First-principles data

When WTi₃N₄ (P3m1, trigonal) is calculated with DFT-r2SCAN, the average volume per atom is 12.0 Å3/atom. We ran DFT (LDA) on NaZnAs (P-6m2, hexagonal) and found that its density of states within about 0.2 eV of the Fermi energy is 0.026 states/eV per atom. We ran DFT-r2SCAN on CdIn₂GeAs₄ (I-42m, tetragonal) and found that its elastic stiffness constant C44 is 39.68 GPa, its VRH Poisson's ratio is 0.285, its longitudinal wave velocity of the polycrystalline aggregate is 4.216 km s⁻¹, its polycrystalline transverse sound velocity is 2.313 km s⁻¹ and its Debye characteristic temperature from elastic data is 256.3 K. When CaSnF6 (Fm-3m) (at 4 GPa) is calculated with DFT-HSE06, the theoretical E_gap is 8.40 eV. We ran PET-OMat-S (machine-learned potential) on TaIr2Ga (I4/mmm) (remark: without LO-TO splitting) and found that its top zone-centre optical mode is 194 1/cm. When Mg₄Nb₂PdAu₅ (I4/mmm, tetragonal) is calculated with DFT-PBEsol, the average volume per atom is 16.8 Å3/atom. We ran r²SCAN+SOC on ordered Ta₀.₅Nb₀.₅Pt₄ (P4/m, tetragonal) and found that its formation energy per atom is -0.56 eV atom⁻¹. When Ag₂TiInO₄ (C2/m, monoclinic) is calculated with HISS (remark: not the ground state), the magnetic moment is 0.00 μB/atom. We ran DFT-r2SCAN on Li₃Tl (Fm-3m, cubic) (-0.5% equibiaxial strain in (111)) and found that its theoretical E_gap is 0.00 eV. When Pd5AgS (P4/mmm) is calculated with optB88-vdW, the formation energy per atom is -0.13 eV atom⁻¹. We ran PET-OMAD-S (machine-learned potential) on Rb₂TlKH₄ (Cmmm, orthorhombic) and found that its average volume per atom is 22.5 Å3/atom. When MgCd₃SeTe₃ (P3m1, trigonal) (+1.5% strain along the [11-20] axis, no transverse cell relaxation) is calculated with DFT-HSE06, the theoretical min. direct gap is 1.363 eV, the ΔE vs. the undeformed cell is 1.399 meV per atom and the uniaxial stress (tension positive) is 0.889 GPa. When Rb2NaTa3O9 (P-3m1) (on the lattice of K2NaTa3O9) is calculated with DFT-r2SCAN (remark: without LO-TO splitting), the top zone-centre optical mode is 928 1/cm. We ran DFT-r2SCAN on SrAg3AlGa (P63/mmc) and found that its average volume per atom is 20.7 Å3/atom. We ran DFT-PBEsol on Hf₃Ge₃N₈ (R-3m, rhombohedral) and found that its theoretical E_gap is 1.32 eV. We ran DFT (LDA) on La2PtPb3 (Imm2) (remark: doubtful: it includes the strain energy of another functional's geometry) and found that its formation energy per atom is -0.48 eV atom⁻¹. When SnPb₃SeTe₃ (R3m, rhombohedral) is calculated with DFT-PBEsol, the theoretical E_gap is 0.28 eV. We ran MS0 on Mg₂SiO₄ (Cmc2₁, orthorhombic) ((001) plane strained biaxially by +2.4%, remaining dimensions unchanged) and found that its theoretical min. direct gap is 5.154 eV. Experimentally, unstrained Mg2SiO4 (forsterite, Pnma) has a band gap of 8.7 eV (300 K, normal-incidence specular reflectance). When W3TaGeSi7 (P4mm) is calculated with PET-MAD-S 1.6 (machine-learned potential), the elastic stiffness constant C44 is 178.1 GPa, the VRH Poisson's ratio is 0.168, the longitudinal wave velocity of the polycrystalline aggregate is 6.321 km s⁻¹, the polycrystalline transverse sound velocity is 3.994 km s⁻¹ and the Debye characteristic temperature from elastic data is 546.2 K. We ran WC on BaPdO₃ (P6₃/mmc, hexagonal) (remark: doubtful) and found that its hole effective mass (harmonic mean over directions) is 2.570 mₑ. When LaPbSbO₆ (P312, trigonal) (under 15 GPa) is calculated with MACE-MPA-0+D3(BJ) (machine-learned potential), the average volume per atom is 13.4 Å3/atom. We ran DFT-HSE06 on TiGeO₄ (I-4m2, tetragonal) (-3.6% equibiaxial strain in (110)) and found that its lowest zone-center optical phonon frequency (negative if imaginary) is 180.8 1/cm. When BiGaO3 (Cm) is calculated with mTASK, the average electron effective mass is 0.41 mₑ. When KNaS₂O₅ (P2₁/m, monoclinic) is calculated with DFT-PBEsol, the formation energy per atom is -1.60 eV atom⁻¹.